Calculated properties

Calculations on Pb4C3Ge (P-4m2) with r2SCAN yield a density of electronic states g(E) within roughly 0.2 eV on either side of the Fermi level of 0.186 states/eV per atom.

With r2SCAN, we obtain for Nb2Te3Se (P3m1) a density of electronic states g(E) within roughly 0.2 eV on either side of the Fermi level of 0.820 states/eV per atom.

Calculations on PtRu3 (R-3m) (-3% uniaxial strain along [1-100]) with PBEsol yield a density of electronic states g(E) within roughly 0.2 eV on either side of the Fermi level of 1.010 states/eV per atom, a mean Fermi velocity ⟨vF⟩ of 5.115 10⁵ m/s, a ΔE vs. the undeformed cell of 21.82 meV per atom and a uniaxial stress σ (positive in tension) of -17.05 GPa.

With PBE, we obtain for MoCrC₂ (R3̄m, No. 166) a density of electronic states g(E) within roughly 0.2 eV on either side of the Fermi level of 0.511 states/eV per atom, a mean Fermi velocity ⟨vF⟩ of 3.668 10⁵ m/s, a spin polarization near the Fermi level of 30.25 % and a maximum local spin moment of 1.767 μ_B.

With PBE, we obtain for SiIn (I4̄m2, No. 119) a density of electronic states g(E) within roughly 0.2 eV on either side of the Fermi level of 0.474 states/eV per atom and a mean Fermi velocity ⟨vF⟩ of 10.31 10⁵ m/s.

With PBE, we obtain for ordered NiGe₀.₅Si₀.₅ (Pmm2, No. 25) (ε_[001] = +2.4%, uniaxial) a density of electronic states g(E) within roughly 0.2 eV on either side of the Fermi level of 0.316 states/eV per atom and a mean Fermi velocity ⟨vF⟩ of 5.965 10⁵ m/s.

Calculations on rock-salt boron monoarsenide with PBE yield a density of electronic states g(E) within roughly 0.2 eV on either side of the Fermi level of 0.397 states/eV per atom, a mean Fermi velocity ⟨vF⟩ of 12.22 10⁵ m/s and a relative energy vs. the sphalerite-type polymorph of 893.0 meV per atom.

Calculations on MoVN₂ (P6̄m2, No. 187) with LDA yield a density of electronic states g(E) within roughly 0.2 eV on either side of the Fermi level of 0.515 states/eV per atom.

With rev-vdW-DF2, we obtain for RuCoGeSi (P4mm, No. 99) a density of electronic states g(E) within roughly 0.2 eV on either side of the Fermi level of 0.708 states/eV per atom and a mean Fermi velocity ⟨vF⟩ of 2.348 10⁵ m/s.

With PBEsol, we obtain for SnAgLi₂ (F4̄3m, No. 216) (under an applied pressure of 10 GPa) a density of electronic states g(E) within roughly 0.2 eV on either side of the Fermi level of 0.228 states/eV per atom, a mean Fermi velocity ⟨vF⟩ of 11.04 10⁵ m/s, a ħω_p (directional average) of 7.087 eV and a product of resistivity and electron mean free path, averaged over directions of 11.06 10⁻¹⁶ Ω m².

Calculations on cuprostibite (dicopper antimonide) (ε_[110] = -1.5%, uniaxial) with vdW-DF2 yield a density of electronic states g(E) within roughly 0.2 eV on either side of the Fermi level of 0.377 states/eV per atom.

With LDA, we obtain for gold dioxide (Fmmm, No. 69) (+1.5% equibiaxial strain in (001)) a density of electronic states g(E) within roughly 0.2 eV on either side of the Fermi level of 0.896 states/eV per atom, a mean Fermi velocity ⟨vF⟩ of 2.426 10⁵ m/s, a ΔE vs. the undeformed cell of 4.264 meV per atom and a mean in-plane stress (negative in compression) of 3.147 GPa.